DFT results

BaPtAl2 (R3m), neutral Al vacancy (site 2 of 2), 32-atom cell / hybrid DFT (HSE06) / DOS near EF (about ±0.4 eV): 0.542 states/eV per atom
Ti₂HfTe₆, Al at the Ti position in a sheet, 1/8 substitution / DFT (r2SCAN) / lattice constant a: 6.726 angstrom / distance between the outermost atomic planes: 3.428 angstrom / mean dopant–neighbour distance over the 6 closest atoms: 2.810 angstrom / relative variation of the area per atom: 0.394 %
Nb₃Si₂ (P4/mbm, tetragonal) / r2SCAN+rVV10 / DOS near EF (about ±0.4 eV): 0.545 states/eV per atom
ReWMoTaSe₈ (Pmm2, orthorhombic) / DFT (LDA) / DOS near EF (about ±0.4 eV): 0.430 states/eV per atom
Rh₁₂Ir₃Fe (P4/mmm, tetragonal) / BEEF-vdW / net spin magnetization integrated over the cell: 3.65 μ_B / largest atomic spin magnetic moment: 2.977 μ_B
MoTa₃ (Immm, orthorhombic), (0 1 0) slab, 9.2 Å thick film / DFT (PBEsol) / workfunction: 4.8 eV
Ga₄In₄Se₇Te (P1, triclinic), Cd at the In position (site 1 of 4), 1/8 substitution / r2SCAN+D3(BJ) / substitutional energy: 1.0 eV
MgZn3O4 (I4/mmm), neutral Zn vacancy (site 1 of 2), 40-atom cell, from the pure elements / DFT (PBEsol) / E_form: 3.7 eV
TaZr₂TiSe₈ (C2/m, monoclinic), neutral missing Se atom (site 3 of 4), supercell size: 24 atoms / HSE12s / DOS near EF (about ±0.4 eV): 0.144 states/eV per atom
Zn₄ZrHf (Immm, orthorhombic), (1 0 0) slab, 8.5 Å thick film / HISS / workfunction: 4.6 eV
Ga₂InZnBa (Imm2, orthorhombic), (0 1 0) slab, 11.3 Å thick film / r2SCAN+SOC / calculated band gap Eg: 0.0 eV
Cu₃NiPt₂, (001)-oriented slab, ~11 Å thick, indexed on the ordered crystal's axes, outermost Cu replaced by Fe / DFT (r2SCAN) / workfunction: 5.1 eV